Compound	Space group	Functional	Remark	Result
BaSbO₂Cl	Cmcm	r2SCAN	-	r2SCAN band gap before spin-orbit correction 3.34 eV
MgAg2Au9	P4/mmm	r2SCAN	-	principal component of the electric field gradient at the magnesium site -0.09 ×10²¹ V/m²; Mg-site field-gradient asymmetry parameter 0.00; modulus of the magnesium nuclear quadrupole coupling e²Qq/h 0.457 MHz; highest-frequency Mg NQR line 0.137 MHz; principal component of the electric field gradient at the silver site 0.20 ×10²¹ V/m²; Ag-site field-gradient asymmetry parameter 0.00
Sr₂CuGe₂O₇	P4̄2₁m	r2SCAN	-	mass density 4.60 g/cm³
TlAg₂HfCl₈	P1̄	r²SCAN+rVV10	-	formation energy per atom -1.35 eV/atom
Hf₂VSi₂	P4/mbm	r2SCAN	-	number of 5d electrons per hafnium atom in filled states 3.3; mean energy of the filled hafnium 5d states measured from the Fermi level -2.57 eV; number of 3d electrons per vanadium atom in filled states 3.9; mean energy of the filled vanadium 3d states measured from the Fermi level -1.39 eV; number of 3p electrons per silicon atom in filled states 3.0; mean energy of the filled silicon 3p states measured from the Fermi level -3.57 eV
C₁₂H₃₂Se₂Si₄	P1̄	r²SCAN+rVV10	-	energy offset between the first and second valence bands 0.51 eV
TiGeSi	Fdd2	r2SCAN	-	compression modulus 135 GPa
eta-Nb₃Fe₃N	-	r2SCAN	-	d ln M/d ln V 0.97; bulk modulus (K) 216 GPa
Rh₉Ir₂Zn	P4/mmm	r2SCAN	metallic, and in good metals electrons carry most of the heat	bulk-to-shear modulus ratio 1.89; longitudinal wave velocity 5.85 km/s; transverse speed of sound 3.26 km/s; v_m 3.63 km/s; Debye characteristic temperature 451 K; minimum phonon thermal conductivity 1.2 W/(m·K)
GaSb	P42/mnm	r²SCAN+rVV10 shifted to the HSE06 gap	-	calculated optical absorption onset relative to E_g 0.28 eV; direct-transition absorption onset at α = 10 × 10⁴ cm⁻¹ 2.14 eV; optical absorption coefficient for vertical transitions at a wavelength of 589 nm 9.4 per μm; ideal solar cell efficiency η (thickness L = 0.5 μm, direct absorption) 19.5 %
CaAgF₄	I4₁/a	r2SCAN	-	formation energy per atom -2.71 eV/atom
KRhF₄	C2/c	r2SCAN	-	number of 3p electrons per potassium atom in filled states 6.0; normalized first moment of the occupied K 3p projected density of states about the VBM -11.89 eV; number of 4d electrons per rhodium atom in filled states 7.1; normalized first moment of the occupied Rh 4d projected density of states about the VBM -2.01 eV; number of 2p electrons per fluorine atom in filled states 5.6; normalized first moment of the occupied F 2p projected density of states about the VBM -4.33 eV